{"compound": "bare Ru(0001)", "system": "reaction HfCp(NMe2)3 → C11H22HfN3* + H* (by C-H scission; HfCp(NMe2)3 = (cyclopentadienyl)tris(dimethylamido)hafnium) at a full inhibitor layer of butanal (bound by butanal → C4H7O* + ½ H2; 3.8 per nm²), less one molecule per cell,, 1.57 nm² cell", "method": "r2SCAN+rVV10", "q_Bader of the reacting Ru atom at the transition state [e]": 0.08, "q_Bader of the reacting C atom at the transition state [e]": 0.23, "q_Bader of the reacting H atom at the transition state [e]": -0.06}